DFT results

HSE06 hybrid DFT gives Al4AuCu3 in P4/mmm, #123 a density of states within about 0.2 eV of the Fermi level of 0.255 states/eV per atom. r2SCAN meta-GGA predicts that GeNi2Ru2Si3Sr2 in C2, #5 (-1.5% biaxial strain parallel to (001)) has a volume of 17.3 Å³/atom. HSE06 hybrid DFT gives Br5In2K3 in I4/mmm, #139 a volume of 37.2 Å³/atom. PET-OMAD-S (machine-learned potential) predicts that As3Ga3InP in P3m1, #156 has a formation energy of -0.26 eV/atom. TASK gives MgPd5 in Cmmm, #65 (at 4.5 gigapascals) a density of states within about 0.2 eV of the Fermi level of 0.895 states/eV per atom. DFT (PBEsol) gives Pb4S5Sn in C2/m, #12 a bulk modulus of 59 GPa. DFT-LDA gives ordered Cd0.5Zn0.5O in I-42d, #122 a volume of 13.3 Å³/atom. MACE-MPA-0 (machine-learned potential) gives Al3As4In3N2 in P3m1, #156 (remark: without LO-TO splitting) a highest zone-center phonon of 656 cm-1. DD-r²SCANH gives AsGeSe in Pnna, #52 a theoretical band gap of 2.30 eV. PBEsol+SOC predicts that HfNi3Zn4 in I4/mmm, #139 has a theoretical band gap of 0.00 eV. r2SCAN meta-GGA gives CsRbAuBi in Ama2 (on the lattice of CsKAuBi) a mean distance to the nearest neighbour of 3.168 Å and a mean distance from the Rb site to its 2 nearest neighbours of 3.530 Å. SevenNet-0 (machine-learned potential) gives Ga5P4Sb in R3m a volume of 22.3 Å³/atom.